Calculations on PtAu3 (space group No. 139) with r2SCAN yield a Vzz(Pt) of -0.67 ×10²¹ V/m² and an asymmetry parameter of the electric field gradient at Pt of 0.00.
Calculations on CsAuCl2 (space group No. 194) with r2SCAN+rVV10 yield a Vzz(Au) of -41.1 ×10²¹ V/m² and an asymmetry parameter of the electric field gradient at Au of 0.00.
With r2SCAN, we obtain for Zr4PdPt (space group Cmmm) a Vzz(Pt) of -15.8 ×10²¹ V/m² and an asymmetry parameter of the electric field gradient at Pt of 0.05.
With r2SCAN, we obtain for Ti5IrPd4 (space group No. 123) a Vzz(Ir) of 7.19 ×10²¹ V/m², an asymmetry parameter of the electric field gradient at Ir of 0.00, a size of the Ir NMR quadrupolar coupling CQ of 142 MHz and a highest ν_NQR(Ir) of 71.0 MHz.
With r2SCAN, we obtain for YCoIrSi2 (space group No. 119) a Vzz(Ir) of -3.36 ×10²¹ V/m², an asymmetry parameter of the electric field gradient at Ir of 0.00, a size of the Ir NMR quadrupolar coupling CQ of 66.4 MHz, a highest ν_NQR(Ir) of 33.2 MHz and an asymmetry parameter of the electric field gradient at Si of 0.89.
With r2SCAN+rVV10, we obtain for Ba4RhSe (space group C2/m) a Vzz(Rh) of 5.70 ×10²¹ V/m², an asymmetry parameter of the electric field gradient at Rh of 0.34, a Vzz(Se) of -2.58 ×10²¹ V/m² and an asymmetry parameter of the electric field gradient at Se of 0.85.
With r2SCAN, we obtain for Ti4NiAu (space group No. 123) a Vzz(Au) of -17.4 ×10²¹ V/m² and an asymmetry parameter of the electric field gradient at Au of 0.00.
Calculations on Y3Au2Ge4 (space group No. 12) with r2SCAN yield a Vzz(Au) of 20.8 ×10²¹ V/m², an asymmetry parameter of the electric field gradient at Au of 0.11, a size of the Au NMR quadrupolar coupling CQ of 275 MHz and a highest ν_NQR(Au) of 138 MHz.
With r2SCAN, we obtain for LaPdIrO6 (space group No. 163) a Vzz(Ir) of -27.5 ×10²¹ V/m² and an asymmetry parameter of the electric field gradient at Ir of 0.00.
With r2SCAN, we obtain for LiPdPtGa (space group I-4m2) a Vzz(Pt) of 13.6 ×10²¹ V/m² and an asymmetry parameter of the electric field gradient at Pt of 0.00.
With r2SCAN, we obtain for SrPb2OsO6 (space group P21/c) a Vzz(Os) of -7.72 ×10²¹ V/m², an asymmetry parameter of the electric field gradient at Os of 0.65, a size of the Os NMR quadrupolar coupling CQ of 161 MHz and a highest ν_NQR(Os) of 85.6 MHz.
Calculations on Sr6Os2ON6 (space group R-3) with r2SCAN yield a Vzz(Os) of 33.9 ×10²¹ V/m² and an asymmetry parameter of the electric field gradient at Os of 0.00.